{"formula": "clean 2×1-reconstructed Si(001) surface", "case": "band of the Si-H stretch of SiH bonded to two Cl and Si (one mode per cell) at the reacting site after the step SiH2Cl2(g) → SiHCl2* + H* (at the two atoms of one dimer (bare Si and bare Si)), slab model with a cell area of 2.4 nm²", "xc": "rev-vdW-DF2", "remark": "the product may have lower forms", "harmonic wavenumber [cm-1]": 2125}
{"formula": "α-cristobalite SiO2(101) with 4.9 single silanols per nm²", "case": "band of the rock of CH3 bonded to C (mixed with the C-C stretch of CH2 bonded to C and Si; skeletal bend at Si bonded to C, two Cl and O; the lower in wavenumber of 2 such; one mode per cell) at the reacting site after the step O-H* + Si(nPr)Cl3 → O-Si(nPr)Cl2* + HCl, 1.6 nm² cell", "xc": "rev-vdW-DF2", "remark": "such values missed their lab check in r2SCAN+rVV10; the product may have lower forms", "harmonic wavenumber [cm-1]": 887}
{"formula": "β-Si3N4(0001) with 6.0 NH2 and 6.0 NH per nm²", "case": "band of the antisymmetric Mo-F stretch of F bonded to Mo (mixed with the motion of the slab's own bonds; wag of NH2 bonded to Si; one mode per cell) at the reacting site after the step N-H* + MoF6 → N-MoF5* + HF, 1.5 nm² cell", "xc": "rev-vdW-DF2", "remark": "such values missed their lab check in r2SCAN+rVV10; the product may have lower forms; less sure, as it couples to atoms that were held", "harmonic wavenumber [cm-1]": 593}